Relaxed structures from a DFT study of C at the coincidence interface of Rh(111) with TiN(001)

They can include metastable forms and reference structures, such as a clean host or a free molecule. Learned potentials proposed many of the starting structures, and made any amorphous part.

A periodic cell (CN44Rh96Ti44), relaxed in r2SCAN with the first 38 atoms held:
185
Lattice="-2.6874 9.3093 0 -10.7495 0 0 0.4083 1.3822 21.9983" pbc="T T T"
N -6.881 10.196 18.382
Ti -6.222 1.343 18.542
N -8.317 1.757 18.542
N -1.761 2.547 18.546
Ti -3.831 2.932 18.534
N -5.904 3.469 18.491
Ti -7.936 3.831 18.547
N -10.029 4.297 18.529
N -3.457 5.067 18.523
Ti -5.543 5.539 18.524
N -7.606 6.022 18.494
N -11.761 6.814 18.474
N -5.158 7.612 18.507
Ti -7.256 8.15 18.543
N -9.307 8.539 18.509
Ti -4.852 9.744 18.547
Ti -10.439 2.173 18.62
Ti -1.404 4.754 18.635
Ti -9.648 6.369 18.592
Ti -3.11 7.27 18.577
Ti -11.348 8.917 18.623
N -2.752 9.334 18.558
Rh -2.211 2.111 20.636
Rh -3.568 4.478 20.612
Rh -7.611 6.613 20.608
Rh -4.902 6.829 20.635
Rh -8.946 8.991 20.632
Rh -7.676 2.021 20.659
Rh -6.253 4.283 20.658
Rh -3.489 9.085 20.696
Rh -4.891 2.052 20.825
Rh -9.053 4.38 20.77
Rh -6.227 9.084 20.819
Rh -2.175 6.724 20.885
Rh -10.283 2.064 21.022
Rh -0.878 4.394 21.004
Rh -10.323 6.718 20.964
Rh -11.631 9.037 21.001
Rh -6.679 4.541 0.893
Rh -8.037 6.864 0.934
Rh -8.038 2.224 0.95
Rh -5.333 2.237 0.951
Rh -2.676 2.239 1.021
Rh -9.355 4.562 1.036
Rh -4.007 4.591 0.953
Rh -5.328 6.912 0.968
Rh -9.392 9.194 0.95
Rh -6.676 9.228 0.979
Rh -10.688 2.233 1.149
Rh -1.292 4.553 1.144
Rh -10.687 6.904 1.109
Rh -2.647 6.879 1.096
Rh -12.027 9.229 1.133
Rh -4.006 9.209 1.051
Rh -5.347 3.783 3.12
Rh -6.688 6.105 3.132
Rh -6.678 1.46 3.167
Rh -4.014 1.456 3.163
Rh -1.318 1.455 3.224
Rh -8.004 3.787 3.176
Rh -2.674 3.785 3.205
Rh -9.339 6.115 3.229
Rh -4.016 6.115 3.181
Rh -8.029 8.436 3.163
Rh -5.36 8.439 3.177
Rh -2.641 8.442 3.231
Rh -9.329 1.468 3.265
Rh -10.679 3.79 3.265
Rh -12.029 6.116 3.251
Rh -10.678 8.449 3.26
Rh -4.022 2.997 5.342
Rh -5.358 5.336 5.316
Rh -2.64 5.346 5.348
Rh -3.981 7.656 5.348
Rh -10.692 0.694 5.388
Rh -5.359 0.673 5.382
Rh -2.661 0.669 5.354
Rh -9.337 3.024 5.449
Rh -6.685 3.002 5.4
Rh -1.297 3.012 5.367
Rh -8.024 5.346 5.423
Rh -10.684 5.354 5.443
Rh -12.027 7.682 5.419
Rh -6.716 7.662 5.363
Rh -8.001 0.69 5.466
Rh -9.366 7.673 5.472
Rh -10.707 2.246 7.543
Rh -5.352 2.185 7.547
Rh -2.644 2.226 7.497
Rh -3.927 4.53 7.463
Rh -1.293 4.557 7.526
Rh -2.616 6.894 7.514
Rh -5.339 6.978 7.486
Rh -6.709 9.224 7.541
Rh -3.978 9.217 7.501
Rh -6.749 4.519 7.562
Rh -8.069 6.914 7.647
Rh -12.045 9.235 7.594
Rh -7.994 2.24 7.728
Rh -9.351 4.59 7.715
Rh -10.706 6.916 7.695
Rh -9.363 9.213 7.783
C -5.292 5.357 8.652
Rh -3.946 1.472 9.696
Rh -1.291 1.46 9.73
Rh -10.778 3.766 9.749
Rh -2.617 3.768 9.727
Rh -12.113 6.076 9.738
Rh -5.325 8.497 9.721
Rh -2.682 8.452 9.719
Rh -9.429 1.452 9.775
Rh -5.262 3.698 9.777
Rh -6.719 6.166 9.818
Rh -3.963 6.178 9.856
Rh -7.954 8.425 10.017
Rh -10.809 8.477 10.043
Rh -6.649 1.444 10.093
Rh -8.082 3.763 10.124
Rh -9.427 6.138 10.11
Ti -1.741 2.611 11.999
Ti -5.144 7.561 12.021
Ti -4.141 0.842 12.082
Ti -8.385 1.746 12.12
Ti -10.089 4.262 12.117
Ti -3.443 5.044 12.069
Ti -11.813 6.841 12.086
Ti -2.761 9.427 12.051
N -6.282 1.323 12.204
Ti -5.898 3.425 12.159
N -7.983 3.848 12.233
Ti -7.61 5.937 12.182
N -9.688 6.366 12.215
N -7.264 8.078 12.18
Ti -9.336 8.516 12.171
N -11.395 8.911 12.179
N -10.436 2.175 12.333
N -3.811 2.982 12.325
N -1.389 4.692 12.342
N -5.533 5.502 12.34
N -3.093 7.224 12.308
N -4.8 9.766 12.298
Ti -6.279 1.316 14.301
N -8.352 1.73 14.283
Ti -10.435 2.157 14.337
N -1.745 2.574 14.324
Ti -3.802 2.977 14.306
N -5.902 3.417 14.289
Ti -7.998 3.84 14.332
N -10.063 4.274 14.3
Ti -1.381 4.708 14.321
N -3.453 5.107 14.313
Ti -5.522 5.537 14.323
N -7.618 5.965 14.287
Ti -9.704 6.381 14.312
N -11.769 6.812 14.281
Ti -3.098 7.24 14.297
N -5.168 7.649 14.276
Ti -7.243 8.085 14.295
N -9.329 8.503 14.268
Ti -11.415 8.919 14.319
N -2.724 9.347 14.291
Ti -4.783 9.755 14.293
N -6.877 10.187 14.252
N -6.272 1.32 16.42
Ti -8.352 1.729 16.419
N -3.819 2.998 16.443
Ti -5.902 3.443 16.393
N -7.979 3.856 16.442
Ti -10.056 4.274 16.445
Ti -3.444 5.1 16.445
N -5.53 5.541 16.448
Ti -7.616 5.999 16.397
N -9.688 6.398 16.44
Ti -11.766 6.818 16.438
Ti -5.16 7.634 16.412
N -7.243 8.086 16.421
Ti -9.325 8.522 16.384
Ti -2.724 9.349 16.441
N -4.797 9.762 16.443
Ti -6.87 10.183 16.366
N -10.42 2.154 16.487
Ti -1.741 2.573 16.452
N -1.377 4.687 16.485
N -3.088 7.228 16.461
N -11.401 8.934 16.455

A periodic cell (CN44Rh95Ti44), relaxed in r2SCAN with the first 38 atoms held:
184
Lattice="-2.6874 9.3093 0 -10.7495 0 0 0.4083 1.3822 21.9983" pbc="T T T"
N -6.881 10.196 18.382
Ti -6.222 1.343 18.542
N -8.317 1.757 18.542
N -1.761 2.547 18.546
Ti -3.831 2.932 18.534
N -5.904 3.469 18.491
Ti -7.936 3.831 18.547
N -10.029 4.297 18.529
N -3.457 5.067 18.523
Ti -5.543 5.539 18.524
N -7.606 6.022 18.494
N -11.761 6.814 18.474
N -5.158 7.612 18.507
Ti -7.256 8.15 18.543
N -9.307 8.539 18.509
Ti -4.852 9.744 18.547
Ti -10.439 2.173 18.62
Ti -1.404 4.754 18.635
Ti -9.648 6.369 18.592
Ti -3.11 7.27 18.577
Ti -11.348 8.917 18.623
N -2.752 9.334 18.558
Rh -2.211 2.111 20.636
Rh -3.568 4.478 20.612
Rh -7.611 6.613 20.608
Rh -4.902 6.829 20.635
Rh -8.946 8.991 20.632
Rh -7.676 2.021 20.659
Rh -6.253 4.283 20.658
Rh -3.489 9.085 20.696
Rh -4.891 2.052 20.825
Rh -9.053 4.38 20.77
Rh -6.227 9.084 20.819
Rh -2.175 6.724 20.885
Rh -10.283 2.064 21.022
Rh -0.878 4.394 21.004
Rh -10.323 6.718 20.964
Rh -11.631 9.037 21.001
Rh -6.677 4.522 0.898
Rh -8.035 6.845 0.939
Rh -8.037 2.206 0.956
Rh -5.331 2.219 0.959
Rh -2.672 2.22 1.028
Rh -9.356 4.541 1.039
Rh -4.004 4.571 0.959
Rh -5.33 6.892 0.97
Rh -9.391 9.173 0.951
Rh -6.676 9.208 0.987
Rh -10.687 6.884 1.115
Rh -2.646 6.859 1.101
Rh -12.027 9.21 1.141
Rh -4.005 9.189 1.055
Rh -10.688 2.216 1.155
Rh -1.293 4.535 1.15
Rh -5.347 3.758 3.135
Rh -6.685 6.076 3.145
Rh -6.673 1.43 3.164
Rh -4.012 1.425 3.172
Rh -1.316 1.425 3.229
Rh -8.001 3.764 3.183
Rh -2.673 3.758 3.215
Rh -9.333 6.086 3.233
Rh -4.018 6.085 3.19
Rh -8.025 8.403 3.175
Rh -5.356 8.408 3.187
Rh -2.643 8.408 3.241
Rh -9.331 1.44 3.271
Rh -10.676 3.768 3.279
Rh -12.035 6.088 3.264
Rh -10.677 8.412 3.266
Rh -7.998 0.647 5.432
Rh -5.352 0.648 5.39
Rh -2.66 0.629 5.369
Rh -10.692 0.655 5.4
Rh -6.682 2.968 5.405
Rh -4.011 2.972 5.359
Rh -1.302 2.967 5.375
Rh -10.684 5.309 5.446
Rh -8.021 5.298 5.446
Rh -5.361 5.306 5.357
Rh -2.645 5.297 5.367
Rh -12.022 7.64 5.437
Rh -6.705 7.628 5.382
Rh -3.987 7.62 5.368
Rh -9.349 2.974 5.46
Rh -9.352 7.63 5.49
Rh -2.649 2.183 7.502
Rh -3.997 4.53 7.492
Rh -1.308 4.506 7.531
Rh -2.63 6.821 7.542
Rh -5.341 6.861 7.505
Rh -3.972 9.158 7.518
Rh -10.736 2.2 7.565
Rh -5.317 2.195 7.561
Rh -6.676 4.513 7.622
Rh -12.078 9.128 7.646
Rh -6.698 9.172 7.566
Rh -8 2.256 7.67
Rh -9.348 4.539 7.721
Rh -10.702 6.82 7.675
Rh -8.025 6.829 7.719
Rh -9.316 9.12 7.749
C -8.039 0.652 8.85
Rh -3.95 1.422 9.698
Rh -1.296 1.386 9.731
Rh -5.276 3.732 9.735
Rh -2.643 3.725 9.721
Rh -3.995 6.035 9.695
Rh -5.285 8.389 9.697
Rh -10.779 3.732 9.752
Rh -12.112 6.03 9.767
Rh -6.601 6.038 9.793
Rh -2.672 8.328 9.821
Rh -9.452 1.414 9.965
Rh -6.632 1.33 10.118
Rh -8.03 3.792 10.119
Rh -9.449 6.159 10.084
Rh -7.862 8.334 10.075
Ti -1.738 2.627 12.002
Ti -3.442 5.081 11.976
Ti -5.106 7.588 12.034
Ti -4.153 0.853 12.086
Ti -5.892 3.445 12.121
Ti -10.09 4.295 12.093
Ti -7.62 5.998 12.12
Ti -11.816 6.875 12.075
Ti -2.723 9.437 12.08
N -6.283 1.341 12.207
Ti -8.37 1.759 12.197
N -7.983 3.868 12.223
N -9.71 6.417 12.172
N -7.26 8.096 12.169
Ti -9.402 8.543 12.178
N -10.433 2.197 12.315
N -3.813 3.006 12.311
N -1.391 4.711 12.331
N -5.525 5.536 12.283
N -3.093 7.244 12.288
N -11.386 8.918 12.283
N -4.791 9.793 12.286
N -6.876 10.203 14.247
Ti -6.268 1.332 14.304
N -8.352 1.752 14.299
Ti -10.438 2.187 14.341
N -1.747 2.592 14.314
Ti -3.8 3.011 14.287
N -5.902 3.439 14.275
Ti -7.99 3.881 14.313
N -10.063 4.296 14.287
Ti -1.39 4.729 14.302
N -3.454 5.126 14.308
Ti -5.527 5.554 14.298
N -7.619 5.985 14.261
Ti -9.705 6.395 14.299
N -11.772 6.824 14.283
Ti -3.093 7.244 14.303
N -5.167 7.667 14.267
Ti -7.241 8.091 14.275
N -9.326 8.52 14.259
Ti -11.428 8.936 14.333
N -2.727 9.365 14.299
Ti -4.787 9.775 14.285
N -6.269 1.33 16.419
Ti -8.349 1.741 16.416
Ti -1.742 2.584 16.447
N -3.821 3.008 16.437
Ti -5.9 3.458 16.388
N -7.979 3.868 16.434
Ti -10.056 4.286 16.441
Ti -3.446 5.108 16.446
N -5.529 5.549 16.435
Ti -7.616 6.008 16.39
N -9.687 6.407 16.434
Ti -11.764 6.825 16.439
Ti -5.16 7.64 16.403
N -7.243 8.094 16.41
Ti -9.326 8.528 16.38
Ti -2.725 9.359 16.442
N -4.797 9.771 16.439
Ti -6.871 10.193 16.363
N -10.422 2.167 16.485
N -1.378 4.695 16.478
N -3.09 7.234 16.458
N -11.399 8.941 16.474

A periodic cell (CN44Rh96Ti44), relaxed in r2SCAN with the first 38 atoms held:
185
Lattice="-2.6874 9.3093 0 -10.7495 0 0 0.4083 1.3822 21.9983" pbc="T T T"
N -6.881 10.196 18.382
Ti -6.222 1.343 18.542
N -8.317 1.757 18.542
N -1.761 2.547 18.546
Ti -3.831 2.932 18.534
N -5.904 3.469 18.491
Ti -7.936 3.831 18.547
N -10.029 4.297 18.529
N -3.457 5.067 18.523
Ti -5.543 5.539 18.524
N -7.606 6.022 18.494
N -11.761 6.814 18.474
N -5.158 7.612 18.507
Ti -7.256 8.15 18.543
N -9.307 8.539 18.509
Ti -4.852 9.744 18.547
Ti -10.439 2.173 18.62
Ti -1.404 4.754 18.635
Ti -9.648 6.369 18.592
Ti -3.11 7.27 18.577
Ti -11.348 8.917 18.623
N -2.752 9.334 18.558
Rh -2.211 2.111 20.636
Rh -3.568 4.478 20.612
Rh -7.611 6.613 20.608
Rh -4.902 6.829 20.635
Rh -8.946 8.991 20.632
Rh -7.676 2.021 20.659
Rh -6.253 4.283 20.658
Rh -3.489 9.085 20.696
Rh -4.891 2.052 20.825
Rh -9.053 4.38 20.77
Rh -6.227 9.084 20.819
Rh -2.175 6.724 20.885
Rh -10.283 2.064 21.022
Rh -0.878 4.394 21.004
Rh -10.323 6.718 20.964
Rh -11.631 9.037 21.001
Rh -6.69 4.529 0.898
Rh -8.05 6.849 0.931
Rh -9.406 9.18 0.95
Rh -8.05 2.211 0.952
Rh -5.347 2.223 0.956
Rh -2.687 2.227 1.02
Rh -9.369 4.548 1.038
Rh -4.018 4.577 0.957
Rh -5.342 6.897 0.969
Rh -6.691 9.213 0.983
Rh -4.018 9.195 1.049
Rh -1.306 4.541 1.147
Rh -10.7 6.889 1.119
Rh -2.659 6.866 1.097
Rh -12.042 9.214 1.14
Rh -10.701 2.221 1.152
Rh -5.365 3.763 3.128
Rh -6.703 6.083 3.136
Rh -6.697 1.439 3.168
Rh -4.032 1.439 3.165
Rh -1.335 1.435 3.228
Rh -8.022 3.763 3.178
Rh -2.693 3.765 3.212
Rh -9.359 6.095 3.233
Rh -4.036 6.092 3.188
Rh -8.048 8.416 3.164
Rh -5.374 8.421 3.177
Rh -2.663 8.419 3.241
Rh -9.35 1.446 3.274
Rh -10.699 3.769 3.269
Rh -12.058 6.097 3.26
Rh -10.7 8.429 3.267
Rh -6.727 7.624 5.338
Rh -2.686 0.648 5.359
Rh -10.717 0.662 5.401
Rh -5.381 0.652 5.385
Rh -6.718 2.982 5.405
Rh -4.038 2.983 5.356
Rh -1.317 2.987 5.379
Rh -10.695 5.338 5.431
Rh -8.05 5.315 5.411
Rh -5.383 5.306 5.356
Rh -2.664 5.309 5.367
Rh -4.016 7.631 5.356
Rh -12.052 7.652 5.435
Rh -8.025 0.663 5.481
Rh -9.366 2.997 5.46
Rh -9.376 7.649 5.48
Rh -5.379 2.195 7.535
Rh -2.675 2.203 7.496
Rh -4.025 4.545 7.495
Rh -1.314 4.537 7.52
Rh -2.676 6.845 7.52
Rh -5.383 6.873 7.489
Rh -6.726 9.183 7.508
Rh -4.023 9.176 7.509
Rh -10.743 2.209 7.561
Rh -6.713 4.528 7.585
Rh -12.081 9.192 7.61
Rh -8.017 2.218 7.723
Rh -9.367 4.553 7.702
Rh -10.728 6.884 7.694
Rh -8.054 6.854 7.661
Rh -9.378 9.183 7.769
Rh -4.018 1.393 9.696
Rh -10.809 3.722 9.746
Rh -5.356 3.738 9.739
Rh -2.64 3.77 9.729
Rh -4.053 6.104 9.699
Rh -1.42 6.058 9.747
Rh -5.378 8.403 9.663
Rh -9.465 1.413 9.781
Rh -1.318 1.398 9.764
Rh -6.664 6.05 9.757
Rh -2.738 8.387 9.755
Rh -10.846 8.433 10.024
Rh -7.983 8.361 9.981
Rh -6.706 1.383 10.072
Rh -8.077 3.749 10.07
Rh -9.466 6.099 10.082
C -3.945 2.945 10.959
Ti -1.599 2.63 12.039
Ti -3.395 5.223 11.993
Ti -5.109 7.578 12.001
Ti -8.39 1.74 12.117
Ti -10.048 4.29 12.106
Ti -7.607 6.008 12.123
Ti -11.765 6.839 12.097
Ti -2.732 9.411 12.074
Ti -6.796 10.022 12.135
N -6.277 1.338 12.191
Ti -6.006 3.494 12.184
N -7.982 3.865 12.213
N -9.674 6.384 12.203
N -7.238 8.074 12.187
Ti -9.344 8.534 12.157
N -11.377 8.92 12.183
N -10.412 2.186 12.335
N -3.828 2.987 12.301
N -1.369 4.713 12.344
N -5.511 5.531 12.309
N -3.067 7.233 12.318
N -4.78 9.773 12.282
N -6.867 10.187 14.247
Ti -6.271 1.326 14.277
N -8.343 1.739 14.286
N -1.735 2.583 14.307
Ti -3.804 3 14.315
N -5.906 3.438 14.279
Ti -7.993 3.864 14.342
N -10.051 4.288 14.299
Ti -1.377 4.718 14.316
N -3.447 5.124 14.311
Ti -5.516 5.557 14.309
N -7.61 5.974 14.276
Ti -9.691 6.387 14.319
N -11.754 6.822 14.285
Ti -3.08 7.246 14.322
N -5.154 7.659 14.282
Ti -7.239 8.077 14.32
N -9.32 8.511 14.265
Ti -11.401 8.924 14.328
N -2.711 9.353 14.294
Ti -4.769 9.764 14.3
Ti -10.419 2.17 14.355
N -6.267 1.326 16.413
Ti -8.347 1.733 16.419
Ti -1.736 2.581 16.439
N -3.816 3.004 16.425
Ti -5.902 3.45 16.378
N -7.975 3.862 16.445
Ti -10.05 4.278 16.444
Ti -3.44 5.108 16.443
N -5.525 5.546 16.441
Ti -7.613 6.008 16.398
N -9.682 6.404 16.441
Ti -11.756 6.819 16.439
Ti -5.156 7.637 16.41
N -7.238 8.09 16.429
Ti -9.32 8.53 16.385
Ti -2.72 9.354 16.438
N -4.792 9.767 16.441
Ti -6.865 10.187 16.353
N -10.414 2.159 16.49
N -1.374 4.691 16.482
N -3.083 7.231 16.467
N -11.394 8.939 16.458

A slab (CN44Rh96Ti44), relaxed in r2SCAN with the first 38 atoms held:
185
Lattice="-2.6874 9.3093 0 -10.7495 0 0 0 0 32.61" pbc="T T F"
N -4.193 0.887 12.735
N -5.904 3.469 12.844
N -7.606 6.022 12.847
N -11.761 6.814 12.827
N -0.064 0.025 12.911
Ti -2.164 0.435 12.9
Ti -6.222 1.343 12.895
N -8.317 1.757 12.895
N -1.761 2.547 12.899
Ti -3.831 2.932 12.887
Ti -7.936 3.831 12.899
N -10.029 4.297 12.882
N -3.457 5.067 12.876
Ti -5.543 5.539 12.877
Ti -9.648 6.369 12.945
Ti -3.11 7.27 12.93
N -5.158 7.612 12.86
Ti -7.256 8.15 12.896
N -9.307 8.539 12.862
Ti -10.439 2.173 12.973
Ti -1.404 4.754 12.988
Ti -11.348 8.917 12.976
Rh -7.676 2.021 15.012
Rh -2.211 2.111 14.989
Rh -6.253 4.283 15.011
Rh -3.568 4.478 14.965
Rh -7.611 6.613 14.961
Rh -4.902 6.829 14.988
Rh -8.946 8.991 14.985
Rh -3.489 9.085 15.049
Rh -9.053 4.38 15.123
Rh -4.891 2.052 15.178
Rh -2.175 6.724 15.238
Rh -6.227 9.084 15.172
Rh -10.323 6.718 15.317
Rh -10.283 2.064 15.375
Rh -11.627 4.394 15.357
Rh -11.631 9.037 15.354
N -2.105 0.466 6.51
N -6.267 1.318 6.505
N -10.416 2.161 6.523
N -3.817 3.008 6.507
N -7.976 3.856 6.516
N -1.376 4.698 6.519
N -5.529 5.545 6.509
N -9.685 6.393 6.515
N -3.085 7.236 6.518
N -7.241 8.084 6.501
N -11.396 8.932 6.517
Ti -0.031 0.046 6.688
Ti -4.185 0.891 6.657
Ti -8.344 1.738 6.686
Ti -1.736 2.585 6.685
Ti -5.899 3.433 6.671
Ti -10.051 4.276 6.686
Ti -3.448 5.12 6.681
Ti -7.611 5.971 6.677
Ti -11.761 6.815 6.679
Ti -5.159 7.658 6.674
Ti -9.323 8.508 6.676
N -4.186 0.891 8.623
N -5.896 3.43 8.644
N -5.163 7.662 8.65
N -0.031 0.045 8.669
Ti -2.109 0.463 8.67
Ti -6.263 1.319 8.665
N -8.343 1.737 8.664
Ti -10.416 2.161 8.694
N -1.741 2.583 8.665
Ti -3.818 3.006 8.666
Ti -7.976 3.856 8.678
N -10.052 4.276 8.664
Ti -1.374 4.699 8.682
N -3.45 5.123 8.662
Ti -5.529 5.547 8.669
N -7.608 5.969 8.653
Ti -9.687 6.393 8.678
N -11.759 6.815 8.655
Ti -3.083 7.235 8.68
Ti -7.24 8.087 8.661
N -9.32 8.508 8.651
Ti -11.397 8.932 8.684
Ti -4.185 0.886 10.699
Ti -5.901 3.45 10.72
Ti -7.618 5.996 10.734
Ti -5.155 7.638 10.73
Ti -9.325 8.521 10.732
Ti -0.032 0.041 10.761
N -2.105 0.458 10.8
N -6.269 1.323 10.791
Ti -8.344 1.738 10.751
N -10.416 2.158 10.836
Ti -1.737 2.578 10.754
N -3.817 3.003 10.791
N -7.976 3.858 10.808
Ti -10.054 4.28 10.768
N -1.373 4.693 10.83
Ti -3.437 5.101 10.754
N -5.528 5.545 10.794
N -9.684 6.399 10.814
Ti -11.759 6.814 10.769
N -3.085 7.234 10.817
N -7.243 8.088 10.789
N -11.397 8.937 10.827
Rh -6.307 1.258 17.315
Rh -3.593 1.29 17.347
Rh -7.641 3.594 17.305
Rh -4.935 3.611 17.321
Rh -6.278 5.914 17.263
Rh -3.608 5.965 17.316
Rh -7.636 8.238 17.3
Rh -4.932 8.282 17.339
Rh -0.925 1.275 17.407
Rh -2.279 3.616 17.377
Rh -8.958 5.93 17.389
Rh -8.952 1.287 17.494
Rh -10.297 3.604 17.504
Rh -11.652 5.928 17.501
Rh -13.006 8.256 17.454
Rh -10.293 8.272 17.463
Rh -4.935 0.496 19.53
Rh -6.276 2.833 19.525
Rh -3.608 2.832 19.538
Rh -7.607 5.157 19.532
Rh -4.94 5.159 19.502
Rh -6.28 7.475 19.51
Rh -10.322 0.499 19.606
Rh -7.6 0.499 19.603
Rh -2.27 0.503 19.555
Rh -8.945 2.834 19.616
Rh -0.928 2.831 19.592
Rh -10.297 5.157 19.617
Rh -2.278 5.159 19.584
Rh -11.654 7.483 19.617
Rh -8.944 7.478 19.573
Rh -3.618 7.485 19.564
Rh -4.939 2.046 21.764
Rh -10.313 2.058 21.793
Rh -7.618 2.058 21.78
Rh -2.257 2.055 21.757
Rh -11.657 4.384 21.784
Rh -8.956 4.379 21.779
Rh -6.273 4.368 21.756
Rh -3.607 4.378 21.76
Rh -10.304 6.712 21.793
Rh -7.614 6.696 21.765
Rh -4.944 6.701 21.753
Rh -2.254 6.707 21.783
Rh -11.659 9.041 21.787
Rh -8.963 9.034 21.778
Rh -6.28 9.03 21.756
Rh -3.596 9.03 21.768
Rh -3.595 1.26 23.947
Rh -0.915 1.275 23.938
Rh -2.258 3.603 23.94
Rh -3.606 5.928 23.944
Rh -7.619 8.251 23.938
Rh -4.952 8.253 23.95
Rh -8.965 1.279 23.956
Rh -6.274 1.262 23.965
Rh -10.311 3.614 23.953
Rh -7.614 3.604 23.959
Rh -4.937 3.592 23.953
Rh -11.652 5.937 23.958
Rh -8.954 5.94 23.967
Rh -6.283 5.929 23.956
Rh -13.004 8.257 23.954
Rh -10.298 8.262 23.968
Rh -10.316 0.505 26.101
Rh -7.675 0.528 26.105
Rh -2.2 0.52 26.091
Rh -8.979 2.831 26.107
Rh -6.289 2.83 26.123
Rh -3.572 2.833 26.108
Rh -0.907 2.831 26.095
Rh -10.325 5.138 26.117
Rh -7.626 5.096 26.107
Rh -4.921 5.129 26.116
Rh -2.247 5.152 26.099
Rh -11.674 7.488 26.117
Rh -3.579 7.473 26.11
Rh -4.931 0.575 26.182
Rh -9.037 7.441 26.189
Rh -6.205 7.43 26.183
C -7.616 8.251 27.116

A slab (CN44Rh96Ti44), relaxed in r2SCAN with the first 38 atoms held:
185
Lattice="-2.6874 9.3093 0 -10.7495 0 0 0 0 32.61" pbc="T T F"
N -4.193 0.887 12.735
N -5.904 3.469 12.844
N -7.606 6.022 12.847
N -11.761 6.814 12.827
N -0.064 0.025 12.911
Ti -2.164 0.435 12.9
Ti -6.222 1.343 12.895
N -8.317 1.757 12.895
N -1.761 2.547 12.899
Ti -3.831 2.932 12.887
Ti -7.936 3.831 12.899
N -10.029 4.297 12.882
N -3.457 5.067 12.876
Ti -5.543 5.539 12.877
Ti -9.648 6.369 12.945
Ti -3.11 7.27 12.93
N -5.158 7.612 12.86
Ti -7.256 8.15 12.896
N -9.307 8.539 12.862
Ti -10.439 2.173 12.973
Ti -1.404 4.754 12.988
Ti -11.348 8.917 12.976
Rh -7.676 2.021 15.012
Rh -2.211 2.111 14.989
Rh -6.253 4.283 15.011
Rh -3.568 4.478 14.965
Rh -7.611 6.613 14.961
Rh -4.902 6.829 14.988
Rh -8.946 8.991 14.985
Rh -3.489 9.085 15.049
Rh -9.053 4.38 15.123
Rh -4.891 2.052 15.178
Rh -2.175 6.724 15.238
Rh -6.227 9.084 15.172
Rh -10.323 6.718 15.317
Rh -10.283 2.064 15.375
Rh -11.627 4.394 15.357
Rh -11.631 9.037 15.354
N -2.106 0.466 6.509
N -6.268 1.318 6.504
N -10.417 2.161 6.523
N -3.818 3.008 6.506
N -7.977 3.856 6.516
N -1.376 4.698 6.518
N -5.529 5.545 6.509
N -9.686 6.393 6.515
N -3.086 7.236 6.518
N -7.241 8.084 6.501
N -11.396 8.932 6.517
Ti -0.032 0.046 6.688
Ti -4.186 0.891 6.657
Ti -8.344 1.738 6.686
Ti -1.737 2.585 6.685
Ti -5.9 3.433 6.671
Ti -10.052 4.276 6.685
Ti -3.448 5.12 6.681
Ti -7.612 5.971 6.676
Ti -11.761 6.815 6.679
Ti -5.159 7.658 6.673
Ti -9.324 8.508 6.676
N -4.187 0.891 8.622
N -5.896 3.43 8.643
N -5.164 7.662 8.649
N -0.032 0.045 8.668
Ti -2.11 0.463 8.67
Ti -6.264 1.319 8.665
N -8.343 1.737 8.664
Ti -10.416 2.161 8.694
N -1.741 2.583 8.665
Ti -3.819 3.006 8.666
Ti -7.976 3.855 8.678
N -10.052 4.276 8.664
Ti -1.374 4.699 8.682
N -3.451 5.123 8.662
Ti -5.529 5.547 8.669
N -7.609 5.969 8.653
Ti -9.688 6.393 8.677
N -11.76 6.815 8.655
Ti -3.084 7.235 8.68
Ti -7.241 8.087 8.661
N -9.321 8.508 8.651
Ti -11.398 8.932 8.684
Ti -4.185 0.886 10.699
Ti -5.901 3.45 10.719
Ti -7.619 5.996 10.734
Ti -5.155 7.638 10.73
Ti -9.326 8.521 10.732
Ti -0.033 0.042 10.762
N -2.106 0.458 10.799
N -6.27 1.323 10.791
Ti -8.345 1.738 10.752
N -10.417 2.158 10.836
Ti -1.737 2.578 10.754
N -3.818 3.003 10.791
N -7.976 3.858 10.808
Ti -10.054 4.28 10.769
N -1.373 4.693 10.83
Ti -3.437 5.102 10.754
N -5.529 5.545 10.794
N -9.684 6.399 10.814
Ti -11.759 6.814 10.769
N -3.085 7.234 10.817
N -7.243 8.088 10.789
N -11.397 8.936 10.827
Rh -6.305 1.256 17.31
Rh -3.593 1.292 17.346
Rh -7.639 3.596 17.306
Rh -4.934 3.612 17.321
Rh -6.276 5.918 17.268
Rh -3.607 5.965 17.319
Rh -7.636 8.236 17.303
Rh -4.932 8.285 17.337
Rh -0.928 1.279 17.405
Rh -2.279 3.618 17.378
Rh -8.957 5.928 17.387
Rh -8.947 1.287 17.488
Rh -10.296 3.606 17.5
Rh -11.651 5.929 17.502
Rh -13.006 8.257 17.451
Rh -10.292 8.269 17.465
Rh -4.934 0.503 19.529
Rh -6.276 2.831 19.521
Rh -3.606 2.835 19.541
Rh -7.604 5.149 19.528
Rh -4.938 5.157 19.505
Rh -6.273 7.478 19.513
Rh -10.322 0.504 19.599
Rh -7.605 0.505 19.598
Rh -2.262 0.511 19.556
Rh -8.947 2.832 19.611
Rh -0.925 2.832 19.593
Rh -10.301 5.153 19.619
Rh -2.278 5.158 19.587
Rh -11.661 7.485 19.618
Rh -8.945 7.478 19.569
Rh -3.616 7.488 19.559
Rh -7.618 6.704 21.745
Rh -6.281 9.017 21.738
Rh -4.934 2.046 21.763
Rh -2.262 2.047 21.768
Rh -10.311 2.059 21.787
Rh -7.611 2.058 21.779
Rh -11.656 4.387 21.788
Rh -8.953 4.384 21.781
Rh -6.275 4.379 21.764
Rh -3.602 4.38 21.768
Rh -10.291 6.719 21.771
Rh -4.943 6.7 21.754
Rh -2.248 6.706 21.783
Rh -11.651 9.042 21.789
Rh -8.956 9.036 21.772
Rh -3.598 9.029 21.774
Rh -3.596 1.273 23.947
Rh -0.913 1.278 23.943
Rh -8.958 5.934 23.95
Rh -4.942 8.249 23.943
Rh -12.998 8.252 23.95
Rh -7.617 8.252 23.94
Rh -8.961 1.283 23.95
Rh -6.269 1.277 23.954
Rh -10.313 3.613 23.955
Rh -7.609 3.61 23.958
Rh -4.93 3.602 23.956
Rh -2.26 3.606 23.955
Rh -11.655 5.933 23.96
Rh -6.272 5.926 23.95
Rh -3.596 5.921 23.953
Rh -10.302 8.259 23.952
Rh -10.301 0.501 26.098
Rh -7.619 0.497 26.106
Rh -4.95 0.485 26.107
Rh -2.24 0.49 26.098
Rh -8.962 2.832 26.106
Rh -6.33 2.795 26.113
Rh -0.85 2.797 26.099
Rh -10.298 5.152 26.106
Rh -7.627 5.158 26.11
Rh -11.645 7.5 26.103
Rh -8.966 7.483 26.103
Rh -6.286 7.485 26.102
Rh -3.587 7.535 26.101
Rh -3.594 2.715 26.227
Rh -5.017 5.201 26.229
Rh -2.156 5.203 26.23
C -3.586 4.371 27.101
